At the r2SCAN+D4 level, CdI2-type IrTe2 shows a net moment of 0.0 μB/atom.
At the DFT-r2SCAN level, GaTi10Sb6 [P-31m, No. 162] shows a net moment of 0.0 μB/atom.
According to DFT-r2SCAN, Nb3Fe3Al2 [R-3m] has a net moment of 0.0 μB/atom.
At the DFT-r2SCAN level, Cu2SrO2 [I4_1/amd, No. 141] shows a net moment of 0.0 μB/atom.
According to DFT-r2SCAN, ScHoSe [P4/nmm, No. 129] (remark: 4f moments left out) has a net moment of 0.0 μB/atom.
According to DFT-r2SCAN, GaCu4 [I4/m, No. 87] has a net moment of 0.0 μB/atom.
According to DFT-r2SCAN, SnScNaO4 [Pmc2_1, No. 26] has a net moment of 0.0 μB/atom.
According to r2SCAN+rVV10, Ca3TeSeS [Imm2, No. 44] has a net moment of 0.0 μB/atom.